Compound  System  Functional  Remark  Result
Si vacancy close to the interface between pseudomorphic Si and the underlying Si0.75Ge0.25(001)  7.4 Å into the Si from interface 1, at a site bonded to 4 Si, Fermi level at the VBM of Si0.75Ge0.25, against Si  HISS  one site in one model; not checked against measurements  formation energy (charge +2) 4.66 eV; formation energy (charge +1) 4.58 eV; formation energy (charge 0) 4.86 eV; formation energy (charge -1) 5.54 eV; formation energy (charge -2) 6.64 eV
O interstitial in 1:4:1 (In:Ga:Zn) amorphous In-Ga-Zn oxide  site that relaxes to a peroxide ion in charge state 0, with one O bonded to Ga at 1.90 Å and Zn at 2.00 Å and the second O to two Ga at 2.00 and 2.18 Å, EF = E_CBM, μ referenced to ½O2  r²SCAN  a learned potential made the glass; not checked against measurements, and a related check on crystals missed; one site in one model; a lower form exists  formation energy (charge -2) -1.91 eV
Ir(cyclo[C(CH2)CHCHCHCH]) adsorbed on Ir(211) precovered with 3.7 O atoms per nm²  lateral cell area: 1.09 nm²  optB88-vdW//rev-vdW-DF2  the same calculation in rev-vdW-DF2 missed its lab check on clean surfaces  formation energy (against Ir(s), CH4(g) and H2(g)) 4.92 eV
O vacancy near the amorphous ZrO2/amorphous Al2O3 interface  0.6 Å into a-ZrO2 from interface 1, 3 Zr neighbors, EF = E_VBM(a-ZrO2), O2 molecule reference  HSE  one site in one model; not converged with the cell's size; not checked against measurements  formation energy (charge +1) 1.68 eV